* Mo2Fe (Fmmm), (001) surface, 19.3 Å film: SevenNet-0 (machine-learned potential) surface formation energy 2.70 J m⁻²
* AlY2Si2 (C2/m), gallium atom occupying a silicon lattice site, 1 in 14: PET-OMat-S (machine-learned potential) substitution energy 0.37 eV
* InAlO3 (C2/m), (001) surface, 5.9 Å film: PBE+D3(BJ) ionization potential 6.44 eV
* Nb2AgLiO6 (R3): GLLB-SC CBM effective mass 2.04 m_e
* (100)-oriented MoW2Nb2 surface (C2/m), 6.5 Å film: LDA calculated energy band gap 0.00 eV
* (11-20)-oriented Ga2CO surface (P3m1), 6.6 Å film: PBE+D3 (remark: doubtful: it includes the strain energy of another functional's geometry) surface formation energy 1.52 J m⁻²
* (11-20)-oriented GaScMgO4 surface (R3m), 6.7 Å film: PBE calculated energy band gap 3.09 eV
* YScN2 (C2/m): r2SCAN formation energy from the elements -2.02 eV per atom